Al5Ni2Co2Rh (110) surface in P4/mmm, tetragonal, 8.1 Å thick layer by HSE => density of electronic states g(E) within roughly 0.2 eV on either side of the Fermi level 0.270 states/eV per atom, DOS spin polarization near E_F 6.81 %, largest on-site spin moment 1.611 μB
Ni2Zr2Sb, (100)-oriented film, around 10 Å in thickness, indices relative to the ordered structure's axes, outermost Ni exchanged for Au by HSE => density of electronic states g(E) within roughly 0.2 eV on either side of the Fermi level 0.427 states/eV per atom
Sn3Ti2Se10 in C2/m, monoclinic, isolated sheet, 2 layers thick by MS1 (remark: doubtful: the cells may differ in a second way, such as a distortion that only some of them made, so their differences needn't come from the stated change) => density of electronic states g(E) within roughly 0.2 eV on either side of the Fermi level 0.221 states/eV per atom
Ni2CuAl4 in R-3m, (11-20) surface, 4.1 Å film by GGA-PBEsol => density of electronic states g(E) within roughly 0.2 eV on either side of the Fermi level 0.558 states/eV per atom
AlFe2Si (110) surface in P4/mmm, tetragonal, 3.9 Å thick layer by r²SCAN+SOC => density of electronic states g(E) within roughly 0.2 eV on either side of the Fermi level 0.597 states/eV per atom, largest on-site spin moment 2.524 μB, largest magnitude of the atomic orbital moment μ_L 0.054 μB
TiCuGe in P6_3mc, hexagonal by HSE => density of electronic states g(E) within roughly 0.2 eV on either side of the Fermi level 0.297 states/eV per atom
Ni2Pt6Nb, (100)-oriented film, around 11 Å in thickness, indices relative to the ordered structure's axes, outermost Pt exchanged for Au by r²SCAN => density of electronic states g(E) within roughly 0.2 eV on either side of the Fermi level 0.773 states/eV per atom
V2NAs in P6_3/mmc, hexagonal by HSE => density of electronic states g(E) within roughly 0.2 eV on either side of the Fermi level 0.622 states/eV per atom
Rh6VMg5 (010) surface in Cmmm, orthorhombic, 19.4 Å thick layer by GGA-PBEsol => density of electronic states g(E) within roughly 0.2 eV on either side of the Fermi level 0.457 states/eV per atom
ZnRhRuTi (110) surface in P4mm, tetragonal, 8.6 Å thick layer by DFT-LDA => density of electronic states g(E) within roughly 0.2 eV on either side of the Fermi level 0.647 states/eV per atom
RhLaMgSi2 (100) surface in I-4m2, tetragonal, 4.1 Å thick layer by HSE => density of electronic states g(E) within roughly 0.2 eV on either side of the Fermi level 0.546 states/eV per atom
Ti3Nb3GeSi2, (10-10) film, about 12 Å thick (on the ordered crystal's own axes), with Pb for the outermost Si by v2-sregTM => density of electronic states g(E) within roughly 0.2 eV on either side of the Fermi level 0.757 states/eV per atom
NiPdCo2 in I-4m2, tetragonal by BLYP => density of electronic states g(E) within roughly 0.2 eV on either side of the Fermi level 1.106 states/eV per atom, mean Fermi speed 2.880 10⁵ m/s, DOS spin polarization near E_F -74.97 %, largest on-site spin moment 1.772 μB
IrWO4 (010) surface in Cmmm, orthorhombic, 13.4 Å thick layer by rev-vdW-DF2 => density of electronic states g(E) within roughly 0.2 eV on either side of the Fermi level 0.338 states/eV per atom
Pt3Ni in Pmmm, (110) surface, 8.8 Å film by r²SCAN => density of electronic states g(E) within roughly 0.2 eV on either side of the Fermi level 0.972 states/eV per atom, DOS spin polarization near E_F -30.82 %, largest on-site spin moment 1.160 μB
Ni3Rh2, (0001)-oriented film, film thickness ~10 Å, {111}-oriented with respect to the parent cubic axes, Cu in place of the outermost Ni by GGA-PBEsol => density of electronic states g(E) within roughly 0.2 eV on either side of the Fermi level 1.269 states/eV per atom, DOS spin polarization near E_F -19.20 %, largest on-site spin moment 0.757 μB
V2TaSi6 (001) surface in C222, orthorhombic, 6.4 Å thick layer by DFT-LDA => density of electronic states g(E) within roughly 0.2 eV on either side of the Fermi level 0.950 states/eV per atom
Ni5Pd (10-10) surface in P-62m, hexagonal, 3.8 Å thick layer by GGA-PBEsol => density of electronic states g(E) within roughly 0.2 eV on either side of the Fermi level 1.595 states/eV per atom, DOS spin polarization near E_F -78.02 %, largest on-site spin moment 0.819 μB
NbTi2Mg (110) surface in P4/mmm, tetragonal, 7.0 Å thick layer by GGA-PBEsol => density of electronic states g(E) within roughly 0.2 eV on either side of the Fermi level 1.414 states/eV per atom
Al4Mo in I4/m, tetragonal by HISS => density of electronic states g(E) within roughly 0.2 eV on either side of the Fermi level 0.398 states/eV per atom
Al4Mo2Sc (101) surface in I4/mmm, tetragonal, 8.2 Å thick layer by DFT-LDA => density of electronic states g(E) within roughly 0.2 eV on either side of the Fermi level 0.666 states/eV per atom
LaSrGe4 (100) surface in I-4m2, tetragonal, 11.2 Å thick layer by BEEF-vdW => density of electronic states g(E) within roughly 0.2 eV on either side of the Fermi level 0.500 states/eV per atom
NiCa2 (010) surface in Pnma, orthorhombic, 7.9 Å thick layer by HSE12s => density of electronic states g(E) within roughly 0.2 eV on either side of the Fermi level 0.552 states/eV per atom
TaNiSi in R-3m, (11-20) surface, 5.8 Å film by HSE12s => density of electronic states g(E) within roughly 0.2 eV on either side of the Fermi level 0.508 states/eV per atom